Simulation summary

Pt1 Se3 Te1 Zr1 (space group P3m1), neutral selenium monovacancy (VSe) (site 2 of 3), 24-atom simulation cell, with respect to the elemental phases; r2SCAN+D3(BJ); E_f: 1.84 eV
Ga1 In1 O3 (space group R32), neutral indium monovacancy (VIn), 40-atom simulation cell, with respect to the elemental phases; DFT (PBEsol); E_f: 7.94 eV
Na2Te (space group Fm-3m), neutral Li interstitial, 24-atom cell, Te-rich; MACE-MPA-0 (machine-learned potential); E_f: -0.06 eV
O2 Sc2 Se1 (space group I4/mmm), neutral oxygen monovacancy (VO), 25-atom simulation cell, with respect to the elemental phases; SevenNet-0 (machine-learned potential); E_f: 5.76 eV
Al2 Li1 Na1 O4 (space group C2/m), neutral oxygen monovacancy (VO) (6-fold site), 32-atom simulation cell, with respect to the elemental phases; DFT (PBE) (remark: doubtful: it includes the strain energy of another functional's geometry); E_f: 6.68 eV
GaAlAs2 (space group P1), neutral Ga-on-Al antisite (site 2 of 2), 36-atom cell, from the pure elements; PET-OMat-S+D3(BJ) (machine-learned potential); E_f: 0.24 eV
Al1 Bi1 O6 Sc2 (space group R3), neutral scandium monovacancy (VSc) (site 1 of 2), 40-atom simulation cell, with respect to the elemental phases; DFT (PBE) (remark: doubtful); E_f: 9.73 eV
Mo1 Ta1 W1 (space group I4mm), neutral hydrogen interstitial (H(i)), 27-atom simulation cell, with respect to the elemental phases; DFT (PBE) (remark: doubtful: it includes the strain energy of another functional's geometry); E_f: 0.33 eV
Ba1 Nb2 O6 Sr1 (space group Fm-3m), neutral niobium monovacancy (VNb), 30-atom simulation cell, with respect to the elemental phases; SevenNet-l3i5 (machine-learned potential) (remark: doubtful); E_f: 2.45 eV
GaAl7N8 (space group Pm), neutral N vacancy (site 3 of 8), 32-atom cell, from the pure elements; r2SCAN meta-GGA (remark: doubtful: it includes the strain energy of another functional's geometry); E_f: 6.76 eV
Si4 Ta1 Ti1 (space group F222), neutral silicon monovacancy (VSi) (14-fold site), 36-atom simulation cell, with respect to the elemental phases; DFT (PBEsol); E_f: 2.51 eV
Cd5 S3 Se2 (space group Cm), neutral selenium monovacancy (VSe) (site 2 of 2), 30-atom simulation cell, with respect to the elemental phases; r2SCAN meta-GGA; E_f: 3.00 eV